ordered In0.375Ga0.375Al0.25P in R3m, #160
functional: GGA-PBEsol
wavenumber of the lowest-lying optical phonon at the Brillouin zone centre (negative if imaginary): 32.10 1/cm
mean κ_lat (T = 300 K): 23.68 W m⁻¹ K⁻¹
in-plane (⊥ c) lattice thermal conductivity at 300 K: 28.07 W m⁻¹ K⁻¹
κ_L along the c axis at 300 K: 14.88 W m⁻¹ K⁻¹
κ_l,avg (300 K, no isotope scattering): 24.03 W m⁻¹ K⁻¹